Simulation summary

At the RS-DDH level, SrSiO3 (Pm-3m) (-1.6% uniaxial strain along [110]) shows a computed E_gap of 5.50 eV.

According to DD-RSH-CAM, cubic KTO (+3.6% [001]/[110] shear strain) has a computed E_gap of 4.52 eV. Measurements on unstrained KTaO3 (perovskite, Pm-3m) find a band gap of 3.5 eV.